We ran r2SCAN+rVV10 on the reaction Mo(MeCp)(CO)2(NO) → Mo(MeCp)(CO)(NO)* + CO (Mo(MeCp)(CO)2(NO) = dicarbonyl(methylcyclopentadienyl)(nitrosyl)molybdenum) on AlN(0001) with 75% of the surface Al atoms bearing NH2 and 25% bearing NH3 (simulation cell cross-section 1.00 nm²) (remark: the polar slab has an unscreened field) and found that its dTS(Mo–N) of the bond formed in the reaction is 2.74 Å, its dTS(Mo–C) of the bond cleaved in the reaction is 2.59 Å, its lower bound on ν_imag of the transition state is 55 cm^-1 and its zero-point energy of the transition state less that of the separated reactants is -0.04 eV.